DFT results

Compound & Space group & System & Theory & Remark & Result \\
\hline
unpassivated In$_{0.5}$Ga$_{0.5}$As(110) surface & - & etch step CH3Cl(g) → CH3 (on 1 As) + Cl (on 1 In) (CH3Cl breaking its C-Cl bond), in-plane cell area of 1.46 nm² & rev-vdW-DF2//r²SCAN+rVV10 & not checked against measurements; the alloy is an ordered stand-in & adsorption energy ΔE$_{ads}$ of the unreacted species (more negative = more strongly bound) -0.48 eV; ΔE (separated reactants → product) -1.31 eV \\
bare (10-10)-oriented β-Si$_{3}$N$_{4}$ surface & - & Si atom (bonded to 3 C and Cl) of intact adsorbed SiMe3Cl, 0.76 nm⁻² coverage & PBEsol ΔSCF on r²SCAN+rVV10 geometries & not checked against measurements; at best metastable, as a reacted form is lower & Si 2p3/2 core-level shift with respect to Si bound to 3 C and Cl in gaseous trimethylchlorosilane 0.78 eV \\
Ge(111):H with one H per top Ge & - & etch step (*Ge)SiH2(OH) + H(g) → *Ge• + SiH3(OH)(g) (H• breaking the last Si-Ge back bond, from the Si side), cell area 1.25 nm² & r²SCAN+rVV10 & - & zero-point correction to the adsorption energy before reaction 0.02 eV; zero-point energy correction to the reaction energy, from separated reactants to separated products 0.18 eV \\
bond-breaking step HCHO* → CH$_{2}$* + O* on bromine-precovered molybdenum (110), 6.2 Br nm⁻² & - & A = 1.12 nm² & optB88-vdW//rev-vdW-DF2 & the same calculation in rev-vdW-DF2 missed its lab check on clean surfaces' barriers; any barrier to entering the layer is left out & saddle-point energy with respect to the gaseous reactant -1.42 eV \\
MgZnO$_{2}$(Pmc21):Ta_Mg 6.25%, 1.3×10²¹ cm⁻³ & - & ordered alloy, periodic array of neutral dopants, at the undoped r2SCAN lattice, site symmetry 1, no spin-orbit coupling & HSE06 on r²SCAN geometries & this method missed its lab check; another form is close in energy, and other methods may prefer it & Fermi level relative to the valence band maximum 4.949 eV; blue shift of the absorption edge 1.120 eV; electron conductivity effective mass 0.593 m0; unscreened Drude plasma energy 1.75 eV \\
N occupying a subsurface interstitial site under ferromagnetic Co(0001) & - & 5 N adatoms per cell (10.5 nm⁻²), the most weakly bound one moved to its preferred subsurface site no deeper than 2.15 Å while the rest remain adsorbed & rev-vdW-DF2 & this method missed its lab check on pure metals; metastable, as a structure with another adatom moved lies lower & ΔE relative to on-surface N -0.31 eV \\
one Br atom on free-standing 1H-MoS$_{2}$ monolayer doped with one O on an upper-face S site & - & landing geometry for approach from above & HSE06-D3(BJ) on r²SCAN+rVV10 geometries & - & M$_{tot}$ (spin) 1 μ_B; computed gap between the highest occupied and lowest unoccupied states at Γ for a sheet supercell of 81 atoms 1.08 eV \\
one S atom on freestanding h-BN monolayer with a Stone–Thrower–Wales defect & - & landed from the upper face, relaxed defect lacking up-down symmetry & r²SCAN+rVV10 & bonds of the sheet break open; the atom heals the defect & out-of-plane height above the sheet mid-plane 1.97 angstrom; partial charge on S (Bader) -1.22 e; local magnetic moment of S (PAW sphere) 0.00 μ_B; distance d(S–B) from the guest S to the sheet's closest B 1.83 angstrom; maximum displacement magnitude u$_{max}$ among sheet atoms 1.74 angstrom; M$_{tot}$ (spin) 0.00 μ_B \\
bixbyite-structure In$_{2}$O$_{3}$(111) fluorinated to 3.4 F per nm² & - & ligand transfer F* + GaCl3 → Cl* + GaFCl2, which hands Cl to a top In atom (originally bonded to 3 O and 3 F), cell area 1.78 nm² & ωB97M-V//r²SCAN+rVV10 & not checked against measurements & energy of the deepest well located, relative to the separated reactants -2.53 eV; reaction energy from the most strongly bound state found to the separated products 2.47 eV \\
Hf-doped InGaZnO$_{4}$ (R3m, 4% of In sites, 4.9×10²⁰ cm⁻³) & - & Ga/Zn layer-ordered crystal, charge-neutral dopants repeated periodically, cell at the pristine-host r2SCAN lattice, dopant site 3m, spin-orbit omitted & TASK on r²SCAN geometries & not checked against measurements; another form is close in energy, and other methods may prefer it & doped-to-undoped band velocity ratio at the Fermi surface, corrected for supercell band folding 0.99; Bloch character of the unfolded band at the Fermi energy 99 %; site-projected band weight on Hf (Fermi surface) 0.4 %; wavefunction weight of the undoped band on the replaced atom at k$_{F}$ 1.1 % \\
the reaction Ru(CO)5* → Ru(CO)4* + CO* on Ru(0001) precovered with 7.5 CO per nm² & - & 1.59 nm² cell & harmonic transition-state theory on optB88-vdW//rev-vdW-DF2 & the same calculation in rev-vdW-DF2 missed its lab check on clean surfaces' barriers; the saddle has no imaginary mode on a rigid slab; may be too fast, as any rise to the separated fragments isn't counted & base-10 logarithm of the reaction probability per incident gas molecule at 300 °C, if not blocked by the layer 0.0 \\
monoclinic ZrO$_{2}$(010) sandwiched between TiN(001) electrodes with an excess of 5.5 O atoms/nm² & - & Ti atom (bonded to 3 O at 1.91 to 2.14 Å and 4 N at 2.07 to 2.58 Å; bonded to the added O; 0.4 Å outside the electrode's outer plane) at O on N's site (in the electrode's outer plane) in a stack & r²SCAN ΔSCF & atoms' shifts narrowly missed their lab check; one small model of the interface & Ti 2p3/2 BE (vs. E$_{F}$, calibrated to one measured line) 456.51 eV; shift in the titanium 2p binding energy from its average in the interior of the electrode in the structure without the defect 1.46 eV \\
aqueous oxidation of the Si-P bond of SiH2(OH)-PH2 (a cluster model of phosphorus-doped silicon) by H2O2 & - & 3 further explicit waters, etchant at 1 mol/L, a second alternative to the lowest path found, multistep oxidation & r²SCAN-D4/SMD//B3LYP-D4 & this method missed its lab check & Gibbs free energy barrier at 25 °C (largest rise from the reactants or any preceding minimum) 65.2 kJ/mol \\
amorphous In-Ga-Zn-O (In:Ga:Zn = 1:4:1) & - & Ga atom (bonded to 5 O; 3.78 Å from the defect) at interstitial H (charge -1; as H on metal; nearest metals Ga at 1.7 Å, Zn at 1.9 Å, Zn at 2.6 Å, Ga at 3.1 Å and Ga at 3.3 Å) & DFT-r2SCAN & such values missed their lab check; a learned potential made the glass; usually not the lowest form at this charge & ⁷¹Ga C_Q 15.7 MHz; asymmetry parameter η of the electric field gradient tensor 0.29 \\
Si-site-doped SiGe (F-43m) with 7.3×10²⁰ O atoms per cm³ (3.12% of that sublattice) & - & ordered alloy, periodic dopants (q = 0, site sym. 3m), undoped r2SCAN cell, w/o SOC & DFT-r2SCAN & not checked against measurements; another form is close in energy, and other methods may prefer it & valence-band shift ΔE$_{v}$ relative to the undoped crystal, aligned at the host cores -0.121 eV; valence-band-edge spectral weight after doping 81 %; O contribution to the valence band maximum 1.9 %; CBM energy of the doped crystal relative to the pristine CBM, after alignment at the host cores 0.103 eV; CBM spectral weight 80 %; CBM weight on O 1.1 % \\
polar orthorhombic (Pca21) ZrO2 & - & (011) film at -3% biaxial strain, uniform polarization reversal with oxygen crossing the cation planes, through Pbcm & HSE06 on r²SCAN+rVV10 geometries & - & computed bandgap energy (at the transition state) 5.71 eV \\
reaction of adsorbed Ta(CH$_{3}$)NCl$_{2}$ with adsorbed H to form adsorbed TaNCl$_{2}$ and CH$_{4}$ on the N-terminated (10-11) surface of ε-TaN & - & - & rev-vdW-DF2 & this method puts whole depositions too far uphill & ΔE$_{rxn}$ (species adsorbed separately) 0.29 eV \\
a bilayer of GaSe-type GaInSe2 (Se-Ga-In-Se from the bottom) on SnSe2 in AbC BccB stacking & - & sites lettered from the bottom, anions in capitals, strained to a common lattice & rev-vdW-DF2 & not checked against measurements & absolute VBM position (referenced to the vacuum above) -6.087 eV; conduction band minimum relative to the top vacuum level -5.637 eV \\
two-layer MoSSe stack with atomic planes Se, Mo, S, S, Mo, Se from bottom to top, in the intermediate stacking halfway between AbA BcB and AbA CaC & - & out-of-plane pressure of 8 GPa, stacking labeled bottom to top, anions in uppercase & optB86b-vdW & not checked against measurements; sensitive to the choice of valence shells & relative stacking enthalpy (AbA BcB set to zero) 61.18 meV per unit cell; interlayer gap Δz between the interfacial atomic planes 2.593 angstrom \\
a-InGaZnO$_{4}$ (6.9 OH/nm²) & - & band of the antisymmetric Al-C stretch of CH3 bonded to Al (mixed with the skeletal bend at Al bonded to two C and two O; one mode per cell) at the reacting site before the step O-H* + O-AlMe2* → (O)2AlMe* + CH4 (earlier: AlMe3 monomer binds at O-H and loses Me as CH4), simulation cell of 1.2 nm² & rev-vdW-DF2 & not checked against measurements; one small patch, and a learned potential made the glass & infrared intensity I$_{⊥}$ (per cell, field perpendicular to the surface plane) 1.6 km/mol \\
loss of one Cl atom from adsorbed SiCl$_{2}$I to the surface, forming SiClI* and Cl*, on Si-terminated Mo$_{5}$Si$_{3}$(110) & - & - & r²SCAN+rVV10//rev-vdW-DF2 & the same calculation in rev-vdW-DF2 missed its lab check; further bonds break past the saddle & barrier height from the adsorbed reactant to the transition state 0.17 eV \\
non-crystalline Ga$_{2}$O$_{3}$ & - & O atom (bonded to 3 Ga; 2.91 Å from the defect) at interstitial H (charge +1; as a hydroxyl; nearest metals Ga at 2.4 Å, Ga at 2.5 Å, Ga at 3.0 Å, Ga at 3.1 Å and Ga at 3.2 Å) & HSE06 on r²SCAN geometries & such values missed their lab check; a learned potential made the glass & electric quadrupole coupling constant C_Q of the O-17 nucleus 6.09 MHz \\
interstitial H near the interfaces of the Si(001)/SiO$_{2}$/Hf$_{0.5}$Zr$_{0.5}$O$_{2}$ stack & - & 3.1 Å into the amorphous Hf0.5Zr0.5O2 from interface 2, the first interface of SiO2 with Hf0.5Zr0.5O2, bonded to 1 O at charge +1, bonded to 2 Hf + 1 Zr at charge -1, Fermi level at the VBM of Si, against H2 molecules & HISS & one site in one model; not checked against measurements & formation energy (q = +1) -1.08 eV; formation energy (q = -1) 1.69 eV \\
indium zinc oxide (amorphous, 2 In per 1 Zn) & - & O atom (of a hydroxyl; neighbours In at 2.22 Å (which has 6 O), In at 2.25 Å (6 O), In at 2.37 Å (6 O); H at 0.983 Å; 0.98 Å from the defect) at interstitial H (charge +1; as a hydroxyl; nearest metals In at 2.7 Å, In at 2.8 Å, Zn at 2.8 Å, In at 2.9 Å and In at 3.1 Å) & LAK with a full core hole on r²SCAN geometries & such values missed their lab check; a learned potential made the glass & O K-edge onset energy relative to that of the same atom in the defect-free cell 1.85 eV; ΔE$_{centroid}$ (O K-edge XAS, relative to the same atom without the defect) 0.74 eV \\
reaction Rh(CH2CHCH2)(CO)* → Rh(CH2CHCH2)* + CO* on Si-terminated MnP-type RhSi(011) (axes b < a < c) precovered with 6.3 Cl per nm² & - & A = 1.58 nm² & rev-vdW-DF2 & this method puts whole depositions too far uphill & ΔE$_{rxn}$ (species adsorbed separately) -0.12 eV \\
a bilayer of GaSe-type In2SSe (Se-In-In-S from the bottom) on GaSe-type In2SSe (S-In-In-Se from the bottom) midway between AbbA BccB and AbbA CaaC stacking & - & sites lettered from the bottom, anions in capitals & DFT (LDA) & not checked against measurements & stacking energy relative to AbbA BccB 18.55 meV per unit cell; interlayer gap Δz between the interfacial atomic planes 3.043 angstrom \\
gallium zinc oxide (amorphous, 2 Ga per 1 Zn) & - & O atom (neighbours Ga at 1.81 Å (which has 4 O), Ga at 1.86 Å (4 O), Zn at 1.99 Å (4 O)), defect-free, melt-quenched sample 6, broadened by 1 eV, energy scale aligned to the experimental peak of ZnO & r²SCAN with half a core hole & not checked against measurements; a learned potential made the glass & O K-edge absorption cross section at the 1st of 2 peaks 1.67 Mb; O K-edge XAS intensity at the top of peak 2 of 2 (as a cross section) 0.46 Mb \\
CdSe & F-43m & stretched along [100], otherwise unconstrained & DFT-r2SCAN & - & deformation energy ΔE at 15% strain in tension 61.6 meV atom⁻¹; deformation energy ΔE at 17.5% strain in tension 86.1 meV atom⁻¹; deformation energy ΔE at 20% strain in tension 115.2 meV atom⁻¹; deformation energy ΔE at 22.5% strain in tension 149.0 meV atom⁻¹; deformation energy ΔE at 25% strain in tension 187.3 meV atom⁻¹ \\
the gas-phase addition Ta((CH3)3CN)(N(CH3)2)3 + SiH2Cl2 → Ta(SiH2ClNC(CH3)3)(N(CH3)2)3Cl & - & - & transition-state theory with Eckart tunneling on PW6B95-D3(BJ)//ωB97X-D3(BJ) & not checked against measurements; overstated, as the saddle lies below the reactants; may be far slower at low pressure & log₁₀ of the second-order rate constant (cm³ molecule⁻¹ s⁻¹) in the infinite-pressure limit at 100 °C -16.0; log₁₀ of the second-order rate constant (cm³ molecule⁻¹ s⁻¹) in the infinite-pressure limit at 200 °C -16.1; log₁₀ of the second-order rate constant (cm³ molecule⁻¹ s⁻¹) in the infinite-pressure limit at 300 °C -16.1; log₁₀ of the second-order rate constant (cm³ molecule⁻¹ s⁻¹) in the infinite-pressure limit at 400 °C -16.1 \\
ZrHfO$_{4}$ & Pc & $\mathrm{W_{Hf}}$-$\mathrm{Si_{Hf}}$, atomically ordered alloy, global-minimum geometry for each charge state q & DFT-HSE06 & the supercell may bias an open shell's anisotropy; it may have changed its form; not checked against measurements & ΔE$_{f}$ (q = +1, E$_{F}$ = E$_{VBM}$) at a hydrostatic volume change ΔV/V$_{0}$ = +1.5% 4 meV; strain-induced shift in formation energy under -2% in-plane biaxial strain on (001), q = +1, E$_{F}$ = E$_{VBM}$ -174 meV; strain-induced shift in formation energy under +2% in-plane biaxial strain on (001), q = +1, E$_{F}$ = E$_{VBM}$ -379 meV \\
clean GaAs(110) slab & - & surface Ga atom (bonded to 3 As, and to Cl of the adsorbate; 0.2 Å below the adsorbate-free surface's top heavy atom) beside reacted Cl2 (split into Cl (on As) and Cl (on Ga)), 0.74 nm⁻² coverage & r²SCAN on r²SCAN+rVV10 geometries & other products may be lower & ground-state Bader charge of Ga 0.94 e; q$_{Bader}$(Ga) with the core hole (hole charge included) 0.94 e \\
gallium zinc oxide (amorphous, 1 Ga per 5 Zn) & - & O atom (of a hydroxyl; neighbours Zn at 1.92 Å (which has 4 O), Zn at 2.08 Å (5 O), Zn at 2.09 Å (4 O); H at 1.003 Å; 1.0 Å from the defect) at interstitial H (charge +1; as a hydroxyl; nearest metals Zn at 2.5 Å, Zn at 2.6 Å, Zn at 2.6 Å, Zn at 2.7 Å and Zn at 2.7 Å) & r²SCAN with a full core hole & such values missed their lab check; a learned potential made the glass; includes a lasting rearrangement of the glass & O K-edge onset energy relative to that of the same atom in the defect-free cell 1.70 eV; ΔE$_{centroid}$ (O K-edge XAS, relative to the same atom without the defect) 0.90 eV \\